{"compound": "InGaZnO₄ (amorphous, surface OH: 6.9 nm⁻²)", "system": "band of the umbrella of CH3 bonded to Al (one mode per cell) at the reacting site after the step O-H* + O-AlMe2* → (O)2AlMe* + CH4 (earlier: AlMe3 monomer binds at O-H and loses Me as CH4), 1.2 nm² surface cell", "method": "DFT-PBEsol", "remark": "not checked against measurements; one small patch, and a learned potential made the glass; another conformer than in r2SCAN+rVV10; the product may have lower forms", "IIR per cell (E ⊥ surface) [km/mol]": 0.5}
{"compound": "a-InGaO (In:Ga = 2:1)", "system": "In atom (bonded to 6 O; 3.66 Å from the defect) at interstitial H (charge +1; as a hydroxyl; nearest metals In at 2.4 Å, In at 2.4 Å, In at 2.7 Å, Ga at 2.7 Å and Ga at 2.9 Å)", "method": "DFT (r2SCAN)", "remark": "not checked against measurements; a learned potential made the glass; without the cell's charged background, about 0.2 eV higher per unit of positive charge; with the core hole its sign may differ", "initial-state In 1s core-level binding energy shift relative to the In average in the defect-free film [eV]": 0.10, "initial-state contribution to the In 1s binding energy shift, referenced to the same atom with no defect present [eV]": -0.01}
{"compound": "α-quartz GeO2", "space_group": "P3121", "system": "Si on Ge's site, charge 0, C2 symmetry, local vibrational mode: the 3rd highest of 10", "method": "HSE06 at r2SCAN's lattice", "remark": "its lab check passed, but had no case like this; may lie within the host's longitudinal optical band", "harmonic vibrational frequency [cm-1]": 1041}
{"compound": "one Ga adatom on Si(111):Cl (one Cl on each surface Si)", "method": "transition-state theory on PBEsol with r2SCAN+rVV10's prefactor", "remark": "the same calculation in r2SCAN+rVV10 missed its lab check on barriers; only a scale, as the barrier is under 3 kT", "single-path hopping rate in the most favorable direction at 400 °C [s⁻¹]": 9.4e+10}
{"compound": "a-Al₂O₃/a-InGaZnO₄ stack", "system": "Al atom (bonded to 3 O at 1.68 to 1.74 Å and 1 S at 2.21 Å; bonded to the added S; 2.2 Å into the amorphous Al2O3 from the interface) at an O vacancy with added S (charge 0; 0.3 Å into the amorphous Al2O3 from the interface) in a stack", "method": "HSE06 ΔSCF", "remark": "atoms' shifts narrowly missed their lab check; one small model of the interface; includes a wider rearrangement of the stack; the frozen core made Al's shifts 12% off in test molecules", "ΔBE (Al 2p, same atom, with defect minus without) [eV]": -0.32}
{"compound": "gas-phase ion-pair formation e⁻ + Se(NEtMe)2 → Se(NEtMe)⁻ + NEtMe⁺ (rearranged) + e⁻", "method": "ωB97M-V//ωB97X-D3(BJ)", "remark": "not checked against measurements", "0 K thermochemical limit for the reaction [eV]": 5.49}
{"compound": "amorphous 5:1:6 indium-gallium-zinc oxide", "system": "In atom (bonded to 5 O; 3.81 Å from the defect) at interstitial H (charge +1; as a hydroxyl; nearest metals Zn at 2.5 Å, Zn at 2.5 Å, Zn at 2.5 Å, Zn at 2.6 Å and Zn at 2.8 Å)", "method": "DFT (r2SCAN)", "remark": "not checked against measurements; a learned potential made the glass; includes a lasting rearrangement of the glass; without the cell's charged background, about 0.2 eV higher per unit of positive charge; with the core hole its sign may differ", "initial-state In 1s core-level binding energy shift relative to the In average in the defect-free film [eV]": 0.10, "initial-state contribution to the In 1s binding energy shift, referenced to the same atom with no defect present [eV]": 0.05}
{"compound": "a-InGaO (In:Ga = 1:2)", "system": "O atom (bonded to 1 In and 2 Ga; 3.11 Å from the defect) at an O vacancy (charge 0; the missing O was bonded to 1 In and 2 Ga; nearest metals Ga at 1.5 Å, In at 1.5 Å, Ga at 2.5 Å, Ga at 3.3 Å and In at 3.4 Å)", "method": "DFT (r2SCAN)", "remark": "such values missed their lab check; a learned potential made the glass", "¹⁷O NMR quadrupolar coupling parameter C_Q [MHz]": 5.57, "asymmetry parameter η of the electric field gradient tensor": 0.26}